Computed values

Formula & Symmetry & System & Method & Remark & Result \\
\hline
iridium (Ir) & Fm-3m & unsupported nanowire of diameter 1.24 nm with its axis along [110], made, periodic cell containing 23 atoms & PBEsol on rescaled r2SCAN geometries & not checked against measurements & energy ΔE above the bulk crystalline phase (T = 0 K) 0.902 eV/atom; (E − E_bulk)/A at 0 K (A the nominal surface area) 3.16 J m⁻² \\
CuAl2 & I4/mcm & free-standing 1.84 nm thick (110) film, 17 atomic layers, both faces Al-terminated and cut 1.35 Å above the next Al layer & PBEsol on rescaled r2SCAN geometries & not checked against measurements & energy ΔE above the bulk crystal at T = 0 K with Al metal as the reservoir for atoms in excess of stoichiometry 0.117 eV/atom; nominal-area surface energy γ (0 K, excess atoms at the chemical potential of bulk Al metal) 1.20 J m⁻² \\
copper (Cu) & Fm-3m & freestanding (100) thin film (t = 1.43 nm), 8 ML thick & r2SCAN & not checked against measurements & energy ΔE above the bulk crystalline phase (T = 0 K) 0.170 eV/atom; (E − E_bulk)/A at 0 K (A the nominal surface area) 1.70 J m⁻² \\
cobalt monosilicide (CoSi) & P213 & freestanding (100) thin film (t = 0.88 nm), 16 layers of atoms, each face ending in cobalt and silicon, cut 0.87 Å above the Co/Si layer beneath & PBEsol on rescaled r2SCAN geometries & not checked against measurements & energy ΔE above the bulk crystalline phase (T = 0 K) 0.347 eV/atom; (E − E_bulk)/A at 0 K (A the nominal surface area) 2.31 J m⁻² \\
cobalt metal (Co) & P63/mmc & unsupported nanowire of diameter 0.86 nm with its axis along [10-10], made, periodic cell containing 24 atoms & RPBE on rescaled PBEsol geometries & not checked against measurements & energy ΔE above the bulk crystalline phase (T = 0 K) 0.732 eV/atom; (E − E_bulk)/A at 0 K (A the nominal surface area) 2.33 J m⁻² \\
osmium (Os) & P63/mmc & freestanding (0001) thin film (t = 4.1 nm), 19 ML thick & PBEsol on rescaled r2SCAN geometries & not checked against measurements & energy ΔE above the bulk crystalline phase (T = 0 K) 0.143 eV/atom; (E − E_bulk)/A at 0 K (A the nominal surface area) 3.38 J m⁻² \\
cobalt monoaluminide (CoAl) & Pm-3m & unsupported nanowire of diameter 0.93 nm with its axis along [110], made, 24-atom Al12Co12 repeat unit & RPBE on rescaled PBEsol geometries & not checked against measurements & energy ΔE above the bulk crystalline phase (T = 0 K) 0.739 eV/atom; (E − E_bulk)/A at 0 K (A the nominal surface area) 2.36 J m⁻² \\
titanium disilicide (TiSi2) & Cmcm & unsupported nanowire of diameter 0.55 nm with its axis along [001], made, 6-atom Ti2Si4 repeat unit & RPBE on rescaled r2SCAN geometries & not checked against measurements & energy ΔE above the bulk crystalline phase (T = 0 K) 0.972 eV/atom; (E − E_bulk)/A at 0 K (A the nominal surface area) 1.48 J m⁻² \\
Al3Ti & I4/mmm & free-standing 0.64 nm thick (001) film, D022 structure, 3 atomic layers, both faces Al-terminated & r2SCAN & not checked against measurements & energy ΔE above the bulk crystal at T = 0 K with Al metal as the reservoir for atoms in excess of stoichiometry 0.409 eV/atom; nominal-area surface energy γ (0 K, excess atoms at the chemical potential of bulk Al metal) 1.35 J m⁻² \\
Ru2Si & Pnma & free-standing 0.4 nm thick (010) film, 2 atomic layers & PBEsol on rescaled r2SCAN geometries & not checked against measurements & energy ΔE above the bulk crystalline phase (T = 0 K) 1.029 eV/atom; (E − E_bulk)/A at 0 K (A the nominal surface area) 2.56 J m⁻² \\
elemental rhodium (Rh) & Fm-3m & freestanding (110) thin film (t = 0.4 nm), 3 ML thick & PBEsol on rescaled r2SCAN geometries & not checked against measurements & energy ΔE above the bulk crystalline phase (T = 0 K) 1.182 eV/atom; (E − E_bulk)/A at 0 K (A the nominal surface area) 2.81 J m⁻² \\
NbAs & I41md & free-standing 0.96 nm diameter [110] nanowire, 20 atoms per repeat, as Nb10As10 & r2SCAN & not checked against measurements; partly reconstructed from the ideal cut & energy ΔE above the bulk crystalline phase (T = 0 K) 0.828 eV/atom; (E − E_bulk)/A at 0 K (A the nominal surface area) 1.79 J m⁻² \\
Ru & P63/mmc & free-standing 0.85 nm thick (0001) film, 4 atomic layers & PBEsol on rescaled r2SCAN geometries & not checked against measurements & energy ΔE above the bulk crystalline phase (T = 0 K) 0.598 eV/atom; (E − E_bulk)/A at 0 K (A the nominal surface area) 3.05 J m⁻² \\
tantalum monophosphide (TaP) & I41md & freestanding (112) thin film (t = 0.43 nm), 4 atomic layers thick, inequivalent surfaces, Ta termination on top & r2SCAN & not checked against measurements & energy ΔE above the bulk crystalline phase (T = 0 K) 0.884 eV/atom; (E − E_bulk)/A at 0 K (A the nominal surface area) 1.95 J m⁻² \\
molybdenum monophosphide (MoP) & P-6m2 & unsupported nanowire of diameter 1.56 nm with its axis along [0001], made, 42-atom Mo21P21 repeat unit & PBEsol on rescaled r2SCAN geometries & not checked against measurements & energy ΔE above the bulk crystalline phase (T = 0 K) 0.582 eV/atom; (E − E_bulk)/A at 0 K (A the nominal surface area) 2.55 J m⁻² \\
rhodium aluminide (RhAl) & Pm-3m & freestanding (111) thin film (t = 3.01 nm), 35 atomic layers, symmetric Al termination & r2SCAN & not checked against measurements & energy ΔE above the bulk crystal at T = 0 K with Al metal as the reservoir for atoms in excess of stoichiometry 0.087 eV/atom; nominal-area surface energy γ (0 K, excess atoms at the chemical potential of bulk Al metal) 1.59 J m⁻² \\